Calculated properties

amorphous In-Zn mixed oxide with a molar In-to-Zn ratio of 1:1, O atom (bonded to 1 In and 3 Zn; 3.32 Å from the defect) at interstitial H (charge -1; as H on metal; nearest metals Zn at 1.7 Å, Zn at 1.8 Å, In at 2.8 Å, Zn at 2.9 Å and Zn at 3.1 Å) / r2SCAN (remark: not checked against measurements; a learned potential made the glass; usually not the lowest form at this charge; without the cell's charged background, about 0.2 eV higher per unit of positive charge; with the core hole its sign may differ) / O 1s XPS binding energy shift (initial-state approximation) referenced to the mean of all O sites in the defect-free film -0.12 eV / initial-state O 1s core-level binding energy shift relative to the same atom in the defect-free structure 0.04 eV
amorphous sp²-bonded BN, one Kr atom, at one cell's bottleneck, in a ring of 7 B and 7 N atoms, centred 0.92 Å from the nearest atom of the undisturbed glass, closest contact Kr to B 1.93 Å / r2SCAN+rVV10 (remark: the glass is a bond-switching model; bonds of the glass change) / site-to-site jump distance across the barrier 5.8 angstrom / max. net displacement of a matrix atom in the diffusion jump 0.2 angstrom / single-jump E_a from the less stable side (coarser settings) 3.30 eV / energy barrier for that single jump from its lower-energy side at coarser settings 3.72 eV
isolated neutral H–La atom pair, lowest state found, referenced to the free atoms / scalar-relativistic ωB97M-V (remark: not checked against measurements) / interatomic potential at 0.05 Å 10547.0 eV / interatomic potential at 0.07 Å 6577.7 eV / interatomic potential at 0.1 Å 3815.1 eV / interatomic potential at 0.125 Å 2649.5 eV / interatomic potential at 0.15 Å 1946.0 eV / interatomic potential at 0.2 Å 1163.8 eV
antipolar orthorhombic (Pbca) HfO2 with Zr on 50% of the cation sites, with the dopants filling adjacent cation planes in turn, normal to the polar phase's a axis, stress-free, Hf16Zr16O64 cell / LDA (remark: not checked against measurements) / total energy relative to the ferroelectric orthorhombic phase (Pca21) -16.1 meV per formula unit